First-principles data

compound	space group	theory	result
Rh3Ca2	Cmce, no. 64	DFT (r2SCAN)	mean Bader charge (Ca) 1.35 e; mean Bader charge (Rh) -0.90 e
PuY3Cs3S8	R-3m, no. 166	r²SCAN+rVV10	mean Bader charge (Cs) 0.81 e; mean Bader charge (Y) 2.04 e; mean Bader charge (Pu) 1.98 e; mean Bader charge (S) -1.31 e
Bi4In2Sr3	Pnnm, no. 58	r²SCAN+rVV10	mean Bader charge (Sr) 1.39 e; mean Bader charge (In) 0.30 e; mean Bader charge (Bi) -1.20 e
yttrium sesquioxide	P21/m, no. 11	DFT (r2SCAN)	mean Bader charge (Y) 2.20 e; mean Bader charge (O) -1.47 e
aluminum orthoniobate	P2/c, no. 13	DFT (r2SCAN)	mean Bader charge (Al) 2.60 e; mean Bader charge (Nb) 2.90 e; mean Bader charge (O) -1.38 e
Bi4Mg2ScBa2	C2/m, no. 12	r²SCAN+rVV10	mean Bader charge (Ba) 1.27 e; mean Bader charge (Sc) 1.55 e; mean Bader charge (Mg) 1.50 e; mean Bader charge (Bi) -1.77 e
In2Ba3Te6	C2/c, no. 15	r²SCAN+rVV10	mean Bader charge (Ba) 1.45 e; mean Bader charge (In) 0.78 e; mean Bader charge (Te) -0.99 e
Ba8As4OF2	I4/mmm, no. 139	r²SCAN+rVV10	mean Bader charge (Ba) 1.37 e; mean Bader charge (As) -1.92 e; mean Bader charge (O) -1.47 e; mean Bader charge (F) -0.88 e
Zn2SrAs2	P-3m1, no. 164	DFT (r2SCAN)	mean Bader charge (Sr) 1.43 e; mean Bader charge (Zn) 0.56 e; mean Bader charge (As) -1.27 e
TlYV2O8	I-4m2	DFT (r2SCAN)	mean Bader charge (Tl) 1.83 e; mean Bader charge (Y) 2.31 e; mean Bader charge (V) 2.27 e; mean Bader charge (O) -1.08 e
Ga4Cu3Se8	P-4, no. 81	DFT (r2SCAN)	mean Bader charge (Cu) 0.46 e; mean Bader charge (Ga) 1.05 e; mean Bader charge (Se) -0.70 e
ZrTi2Pd4P4	Pm	DFT (r2SCAN)	mean Bader charge (Zr) 1.77 e; mean Bader charge (Ti) 1.52 e; mean Bader charge (Pd) -0.36 e; mean Bader charge (P) -0.84 e
Bi3Ca5	P63/mcm, no. 193	r²SCAN+rVV10	mean Bader charge (Ca) 1.30 e; mean Bader charge (Bi) -2.12 e
In2RhLa6	P-62m, no. 189	DFT (r2SCAN)	mean Bader charge (La) 0.86 e; mean Bader charge (Rh) -1.95 e; mean Bader charge (In) -1.61 e
MnC6H2O4N2·2H2O	P-1, no. 2	r²SCAN+rVV10	mean Bader charge (Mn) 1.57 e; mean Bader charge (C) 0.97 e; mean Bader charge (O) -1.28 e; mean Bader charge (N) -1.32 e; mean Bader charge (H) 0.49 e
Rb3Fr5F8	R-3m, no. 166	DFT (r2SCAN)	mean Bader charge (Fr) 0.90 e; mean Bader charge (Rb) 0.89 e; mean Bader charge (F) -0.90 e